Calculated properties

r2SCAN+rVV10 gives a single In adatom on monolayer 1T-SnS2 (remark: may depend on the cell and k-mesh) a nearest-neighbor S distance at the lowest-energy site of 2.91 angstrom, a height above the topmost atom of the clean surface at the most stable adsorption site of 2.03 angstrom, a net Bader charge at the lowest-energy adsorption site of 0.70 e and a magnitude of the adatom's Hirshfeld magnetic moment (spin only) at the lowest-energy site of 0.00 Bohr magnetons.